amorphous Al2O3 with 7.2 OH per nm², surface Al atom (bonded to 5 O, and to N of the adsorbate; 1.9 Å below the adsorbate-free surface's top heavy atom) beside intact adsorbed tBuNH2, coverage 0.90 per nm² by r²SCAN ΔSCF on r²SCAN+rVV10 geometries (remark: one small patch, and a learned potential made the glass; the surface is metastable, as it has a lower form) -> Al 2p3/2 binding energy shift relative to the substrate peak 0.63 eV, ΔBE_initial(Al 2p3/2) vs. substrate peak 0.58 eV, screening component of the substrate-referenced aluminum 2p3/2 binding-energy shift 0.05 eV